Formula & Space group & Case & Functional & Remark & Result \\
\hline
CN & Pnnm & T = 300 K & r2SCAN & - & lattice thermal conductivity 480 W/(m K); isotopically pure lattice thermal conductivity 490 W/(m K); κL at 100 nm grain size 130 W/(m K); lattice thermal diffusivity 220 mm²/s; volumetric heat capacity at constant volume 2.18 MJ/(m³ K); heat-capacity-weighted relative anharmonic linewidth (% of phonon frequency) 0.12 \\
CrOCl & Pmmn & at 600 K & r2SCAN+U+rVV10 & - & κph ∥ a 20 W/(m K); κph ∥ b 16 W/(m K); κL along c 0.98 W/(m K) \\
erbium(III) sulfide & Pnma & T = 300 K & r2SCAN & - & κph ∥ a 2.9 W/(m K); κph ∥ b 4.5 W/(m K); κL along c 3.0 W/(m K) \\
clinopyroxene NaFeGe2O6 & - & T = 600 K & r2SCAN+U & - & lattice thermal conductivity 2.0 W/(m K); isotopically pure lattice thermal conductivity 2.0 W/(m K); κL at 100 nm grain size 1.9 W/(m K); lattice thermal diffusivity 0.63 mm²/s; volumetric heat capacity at constant volume 3.21 MJ/(m³ K); heat-capacity-weighted relative anharmonic linewidth (% of phonon frequency) 6.8 \\
Sr5SnSe6 & C2/m & at 300 K & r2SCAN+rVV10 & - & κph ∥ a 3.3 W/(m K); κph ∥ b 3.1 W/(m K); κL along c 3.4 W/(m K) \\
MgVO3 & Cmcm & T = 300 K & r2SCAN+U & - & κph ∥ a 14 W/(m K); κph ∥ b 9.8 W/(m K); κL along c 14 W/(m K) \\
Gd2CuO4 & Cmce & at 300 K & r2SCAN & - & κph ∥ a 5.1 W/(m K); κph ∥ b 7.3 W/(m K); κL along c 8.4 W/(m K) \\
MgFeInO4 & Imma & T = 600 K & r2SCAN+U & - & κph ∥ a 8.4 W/(m K); κph ∥ b 9.3 W/(m K); κL along c 8.3 W/(m K) \\
monoclinic silicon pyrophosphate & - & T = 300 K & r2SCAN & - & lattice thermal conductivity 7.6 W/(m K); isotopically pure lattice thermal conductivity 7.6 W/(m K); κL at 100 nm grain size 5.6 W/(m K); lattice thermal diffusivity 3.5 mm²/s; volumetric heat capacity at constant volume 2.15 MJ/(m³ K); heat-capacity-weighted relative anharmonic linewidth (% of phonon frequency) 1.2 \\
CoFeGe2O6 & C2/c & T = 600 K & r2SCAN+U & - & lattice thermal conductivity 4.1 W/(m K); isotopically pure lattice thermal conductivity 4.1 W/(m K); κL at 100 nm grain size 3.2 W/(m K); lattice thermal diffusivity 1.2 mm²/s; volumetric heat capacity at constant volume 3.37 MJ/(m³ K); heat-capacity-weighted relative anharmonic linewidth (% of phonon frequency) 3.6 \\
SrInF5 & C2/c & T = 300 K & r2SCAN & - & κph ∥ a 2.5 W/(m K); κph ∥ b 1.8 W/(m K); κL along c 2.5 W/(m K) \\
BaGa2O4 & Cmc21 & at 300 K & r2SCAN & - & lattice thermal conductivity 2.4 W/(m K); isotopically pure lattice thermal conductivity 2.4 W/(m K); κL at 100 nm grain size 1.7 W/(m K); lattice thermal diffusivity 1.1 mm²/s; volumetric heat capacity at constant volume 2.12 MJ/(m³ K); heat-capacity-weighted relative anharmonic linewidth (% of phonon frequency) 2.3 \\
CrSiSe3 & R-3 & T = 600 K & r2SCAN+rVV10 & - & κph ∥ a 12 W/(m K); κph ∥ b 12 W/(m K); κL along c 1.1 W/(m K) \\
NaLiAl2Te4 & I-4 & T = 300 K & r2SCAN+rVV10 & - & lattice thermal conductivity 1.6 W/(m K); isotopically pure lattice thermal conductivity 1.6 W/(m K); κL at 100 nm grain size 1.1 W/(m K); lattice thermal diffusivity 1.3 mm²/s; volumetric heat capacity at constant volume 1.21 MJ/(m³ K); heat-capacity-weighted relative anharmonic linewidth (% of phonon frequency) 3.7 \\
BaAs & P-62m & T = 300 K & r2SCAN+rVV10 & - & κph ∥ a 2.3 W/(m K); κph ∥ b 2.3 W/(m K); κL along c 2.2 W/(m K) \\
CuFe2InSe4 & I-42m & T = 300 K & r2SCAN & - & κph ∥ a 7.9 W/(m K); κph ∥ b 7.9 W/(m K); κL along c 7.3 W/(m K) \\
Rb2TcF6 & P-3m1 & T = 300 K & r2SCAN & - & lattice thermal conductivity 1.2 W/(m K); isotopically pure lattice thermal conductivity 1.2 W/(m K); κL at 100 nm grain size 1.1 W/(m K); lattice thermal diffusivity 0.53 mm²/s; volumetric heat capacity at constant volume 2.19 MJ/(m³ K); heat-capacity-weighted relative anharmonic linewidth (% of phonon frequency) 5.3 \\
Y(CN2)F & Cmcm & T = 300 K & r2SCAN & - & κph ∥ a 9.6 W/(m K); κph ∥ b 4.8 W/(m K); κL along c 6.7 W/(m K) \\
Cs2Mo3O9(SeO3) & P6_3 & T = 300 K & r2SCAN & - & lattice thermal conductivity 1.1 W/(m K); isotopically pure lattice thermal conductivity 1.1 W/(m K); κL at 100 nm grain size 0.98 W/(m K); lattice thermal diffusivity 0.55 mm²/s; volumetric heat capacity at constant volume 1.94 MJ/(m³ K); heat-capacity-weighted relative anharmonic linewidth (% of phonon frequency) 2.6 \\
AlCrSnO6 & P4_2nm & T = 300 K & r2SCAN+U & - & lattice thermal conductivity 10 W/(m K); isotopically pure lattice thermal conductivity 10 W/(m K); κL at 100 nm grain size 6.4 W/(m K); lattice thermal diffusivity 3.4 mm²/s; volumetric heat capacity at constant volume 2.96 MJ/(m³ K); heat-capacity-weighted relative anharmonic linewidth (% of phonon frequency) 1.7 \\
Ni3Sn4 & C2/m & T = 600 K & r2SCAN & metallic, and in good metals electrons carry most of the heat; by r2SCAN, their part is 56 W/(m K) at 300 K; the lattice part leaves out scattering by electrons, so may be too high & κph ∥ a 1.9 W/(m K); κph ∥ b 2.1 W/(m K); κL along c 2.1 W/(m K) \\
Mg2MnNbO6 & P1 & at 300 K & r2SCAN+U & - & κph ∥ a 8.4 W/(m K); κph ∥ b 7.8 W/(m K); κL along c 8.5 W/(m K) \\
ZnIn2SnP4 & I-42m & at 600 K & r2SCAN & - & κph ∥ a 15 W/(m K); κph ∥ b 15 W/(m K); κL along c 16 W/(m K) \\
LiSiON & Pca2_1 & T = 300 K & r2SCAN & - & κph ∥ a 24 W/(m K); κph ∥ b 13 W/(m K); κL along c 28 W/(m K) \\